Simulation summary

* Al1 Ga3 In2 N1 P5 (space group Cm): r2SCAN density 4.336 g cm⁻³, avg. NN distance rNN 2.256 Å, cell length a 19.93 Å, length of lattice vector b 3.861 Å, c lattice constant 6.683 Å, conventional unit-cell parameter β 109.0 deg
* Bi2S2Se (space group R3m): r²SCAN+D3(BJ) density 6.904 g cm⁻³, avg. NN distance rNN 2.820 Å, cell length a 4.054 Å, c lattice constant 28.45 Å, average distance from the Bi site to its 6 nearest neighbors 2.881 Å
* B1 Ga2 P3 (space group I-4m2): r2SCAN density 3.926 g cm⁻³, avg. NN distance rNN 2.200 Å, cell length a 3.607 Å, c lattice constant 15.82 Å, average distance from the Ga site to its 4 nearest neighbors 2.309 Å
* SrI2 (space group P-62m): r2SCAN density 4.896 g cm⁻³, avg. NN distance rNN 3.450 Å, cell length a 8.908 Å, c lattice constant 5.056 Å, average distance from the Sr site to its 9 nearest neighbors 3.552 Å [measured: SrI2 (SrI2-I orthorhombic, Pbca): density = 4.59 g/cm³]
* O3 Zn1 Zr1 (space group R3c): r2SCAN density 5.815 g cm⁻³, avg. NN distance rNN 2.009 Å, cell length a 5.304 Å, c lattice constant 14.39 Å, average distance from the Zr site to its 3 nearest neighbors 2.054 Å
* Al2B (space group R-3m): r2SCAN density 2.856 g cm⁻³, avg. NN distance rNN 2.285 Å, cell length a 2.957 Å, c lattice constant 29.85 Å, average distance from the Al site to its first coordination shell 2.711 Å
* Cu5 Se1 Zn1 (space group P4/mmm): r2SCAN density 8.041 g cm⁻³, avg. NN distance rNN 2.550 Å, cell length a 3.662 Å, c lattice constant 7.115 Å, average distance from the Cu site to its first coordination shell 2.569 Å
* Ge1 Hf1 O8 Zr2 (space group Cmm2): r2SCAN density 6.548 g cm⁻³, avg. NN distance rNN 1.985 Å, cell length a 6.700 Å, length of lattice vector b 6.715 Å, c lattice constant 6.330 Å, average distance from the Zr site to its 6 nearest neighbors 2.101 Å
* NaAl2S3I (space group Cm): r2SCAN density 2.679 g cm⁻³, avg. NN distance rNN 2.361 Å, cell length a 12.49 Å, length of lattice vector b 3.753 Å, c lattice constant 7.977 Å, conventional unit-cell parameter β 96.09 deg
* Cd1 Mg1 Zn1 (space group Imma): r2SCAN density 5.868 g cm⁻³, avg. NN distance rNN 2.826 Å, cell length a 5.303 Å, length of lattice vector b 5.673 Å, c lattice constant 7.605 Å, average distance from the Cd site to its 12 nearest neighbors 2.963 Å
* Ag1 C2 K1 (space group P4/mmm): HSE06 density 2.863 g cm⁻³, avg. NN distance rNN 1.908 Å, cell length a 4.318 Å, c lattice constant 5.318 Å, average distance from the K site to its 8 nearest neighbors 3.116 Å
* Hf1 Pt1 Zr1 (space group P4/nmm): r2SCAN density 13.13 g cm⁻³, avg. NN distance rNN 2.874 Å, cell length a 3.334 Å, c lattice constant 10.57 Å, average distance from the Hf site to its 14 nearest neighbors 3.135 Å
* Ga1 In1 S1 Se1 (space group R3m): PBEsol density 5.775 g cm⁻³, avg. NN distance rNN 2.667 Å, cell length a 3.677 Å, c lattice constant 21.77 Å, average distance from the Ga site to its 6 nearest neighbors 2.549 Å
* Al3 B1 N4 (space group P-43m), -0.5% equibiaxial strain in (110): r2SCAN density 3.356 g cm⁻³, avg. NN distance rNN 1.733 Å, minimum first-shell distance around B 1.649 Å, maximum distance from B to its first-shell neighbors 1.658 Å, relative change in the (110) interplanar spacing 0.243 %
* C2 Hf1 Zr1 (space group R3m): r2SCAN density 7.541 g cm⁻³, avg. NN distance rNN 2.184 Å, cell length a 3.576 Å, c lattice constant 35.05 Å, average distance from the Hf site to its 4 nearest neighbors 2.182 Å
* Ti2Pt (space group I4/mmm): PBEsol density 10.40 g cm⁻³, avg. NN distance rNN 2.705 Å, cell length a 3.132 Å, c lattice constant 9.468 Å, average distance from the Pt site to its 8 nearest neighbors 2.705 Å
* Cu1 Ir1 Sc2 (space group Fm-3m), +0.8% equibiaxial strain in (110): r2SCAN density 8.514 g cm⁻³, avg. NN distance rNN 2.782 Å, minimum first-shell distance around Sc 2.781 Å, maximum distance from Sc to its first-shell neighbors 2.814 Å, relative change in the (110) interplanar spacing -0.790 %
* Heusler ScCu2In (space group Fm-3m), +1% equibiaxial strain in (001): r2SCAN density 7.338 g cm⁻³, avg. NN distance rNN 2.763 Å, minimum first-shell distance around In 2.763 Å, maximum distance from In to its first-shell neighbors 2.763 Å, relative change in the (001) interplanar spacing -1.121 %
* Hf2 S3 Se5 Sn2 (space group Cm): r²SCAN+D3(BJ) density 6.030 g cm⁻³, avg. NN distance rNN 2.613 Å, cell length a 25.52 Å, length of lattice vector b 3.738 Å, c lattice constant 6.462 Å, conventional unit-cell parameter β 104.1 deg
* Cu3TiS2Te2 (space group Cmm2): r2SCAN density 5.090 g cm⁻³, avg. NN distance rNN 2.369 Å, cell length a 7.824 Å, length of lattice vector b 8.101 Å, c lattice constant 5.742 Å, average distance from the Ti site to its 2 nearest neighbors 2.268 Å
* GdTeSe2O (space group P4/nmm): PBEsol density 6.961 g cm⁻³, avg. NN distance rNN 2.514 Å, cell length a 4.014 Å, c lattice constant 13.59 Å, average distance from the Gd site to its 4 nearest neighbors 2.295 Å
* Ga3 In2 Si1 Y6 (space group I4mm): r2SCAN density 5.829 g cm⁻³, avg. NN distance rNN 3.112 Å, cell length a 4.835 Å, c lattice constant 24.38 Å, average distance from the In site to its 14 nearest neighbors 3.454 Å
* BaSrTiTe2Se2 (space group P21): HSE06 density 4.701 g cm⁻³, avg. NN distance rNN 2.683 Å, cell length a 7.463 Å, length of lattice vector b 7.453 Å, c lattice constant 9.272 Å, conventional unit-cell parameter β 110.0 deg
* MgTe (space group F-43m), -1.2% uniaxial strain along [001]: r2SCAN density 3.751 g cm⁻³, avg. NN distance rNN 2.795 Å, minimum first-shell distance around Mg 2.795 Å, maximum distance from Mg to its first-shell neighbors 2.795 Å, average lateral strain 0.464 % [measured: unstrained MgTe (wurtzite, P63mc): density = 3.85 g/cm³]
* Mn2 Ta1 Zr1 (space group Cmmm): r2SCAN density 10.53 g cm⁻³, avg. NN distance rNN 2.668 Å, mean separation ⟨d⟩ between zirconium and its 8 closest neighbors 2.747 Å
* P1 Ti1 (space group R3m): r2SCAN density 4.220 g cm⁻³, avg. NN distance rNN 2.463 Å, cell length a 3.477 Å, c lattice constant 17.78 Å, average distance from the Ti site to its 6 nearest neighbors 2.496 Å [measured: P1 Ti1 (P63/mmc): density = 4.08 g/cm³ (crystal or theoretical maximum density)]
* Co1 Hf2 N1 (space group Cmcm): r2SCAN density 12.95 g cm⁻³, avg. NN distance rNN 2.322 Å, cell length a 3.129 Å, length of lattice vector b 15.79 Å, c lattice constant 4.464 Å, average distance from the Co site to its 2 nearest neighbors 2.551 Å
* Ag2 Cu1 Pd1 (space group I4/mmm): r2SCAN density 10.50 g cm⁻³, avg. NN distance rNN 2.783 Å, cell length a 3.938 Å, c lattice constant 7.868 Å, average distance from the Pd site to its 12 nearest neighbors 2.784 Å
* Ir1 Rh1 Sn1 Ti1 (space group I-4m2): r2SCAN density 12.27 g cm⁻³, avg. NN distance rNN 2.764 Å, mean separation ⟨d⟩ between rhodium and its 12 closest neighbors 2.812 Å, mean separation ⟨d⟩ between iridium and its 12 closest neighbors 2.812 Å
* MoRuRhSi (space group I4/mmm): r2SCAN density 10.13 g cm⁻³, avg. NN distance rNN 2.537 Å, cell length a 3.973 Å, c lattice constant 13.62 Å, mean separation ⟨d⟩ between ruthenium and its 13 closest neighbors 2.702 Å, mean separation ⟨d⟩ between rhodium and its 13 closest neighbors 2.703 Å
* Al3 C2 Ga5 O8 (space group P1): r2SCAN density 4.087 g cm⁻³, avg. NN distance rNN 1.829 Å, cell length a 5.245 Å, length of lattice vector b 5.246 Å, c lattice constant 9.267 Å, mean separation ⟨d⟩ between aluminum and its 4 closest neighbors 1.832 Å
* Ag1 Bi1 Cl6 Cu1 K1 (space group R3): r2SCAN density 3.586 g cm⁻³, avg. NN distance rNN 2.518 Å, cell length a 6.979 Å, c lattice constant 20.82 Å, mean separation ⟨d⟩ between copper and its 3 closest neighbors 2.230 Å, mean separation ⟨d⟩ between silver and its 3 closest neighbors 2.703 Å